DFT results

## Ti₄CuNi₂Pt [No. 99]
GGA-PBEsol results
calculated electronic band gap: 0.00 eV

## SnGa₂Te [No. 122], uniaxially strained by +1.5% along [100]
HSE results
calculated electronic band gap: 0.54 eV

## RuTiZrBa₃O₉ [No. 38]
GGA-PBEsol results
calculated electronic band gap: 0.00 eV

## SnZrSr₂O₆ [No. 12], lattice parameters set to Sr₂ZrTiO₆ values
HSE results
calculated electronic band gap: 6.26 eV

## Ni₄Pt₃Mn [No. 123], (001) in-plane biaxial strain of -0.5%
HSE results
remark: not the ground state
calculated electronic band gap: 0.00 eV

## Ga₄In₃Sb₃As₄ [No. 160], (101̄0) in-plane biaxial strain of -1%
HSE results
calculated electronic band gap: 0.00 eV

## rhombohedral perovskite lanthanum orthochromite
HSE results
calculated electronic band gap: 4.48 eV
experiment: LaCrO3 (orthorhombic, Pnma): optical gap = 3.4 eV (optical measurement)

## BiSc₂SbO₈ [No. 65]
DD-r2SCANH results
calculated electronic band gap: 2.51 eV